Calculated properties

With r²SCAN, we obtain for Hf4Sn2SiGeO16 [P-4m2] (-3% uniaxial strain along [100]) (remark: doubtful: the cells may differ in a second way, such as a distortion that only some of them made, so their differences needn't come from the stated change) a ΔE vs. the undeformed cell of 7.117 meV per atom and a uniaxial tensile stress (negative in compression) of -7.867 GPa.
Calculations on LaAsTe3 [No. 11] (+3% uniaxial strain parallel to [100]) with PBE yield a ΔE vs. the undeformed cell of 6.919 meV per atom and a uniaxial tensile stress (negative in compression) of 2.280 GPa.
With SevenNet-l3i5 (machine-learned potential), we obtain for BaPbZr2O6 [No. 8] ((100)-plane biaxial strain: -1.5%) a ΔE vs. the undeformed cell of 5.494 meV per atom and a mean in-plane stress σ_∥ (positive = tensile) of -3.959 GPa.
With LDA, we obtain for InGaPSb [No. 156] ((0001)-plane biaxial strain: -1.2%) a ΔE vs. the undeformed cell of 3.443 meV per atom and a mean in-plane stress σ_∥ (positive = tensile) of -1.777 GPa.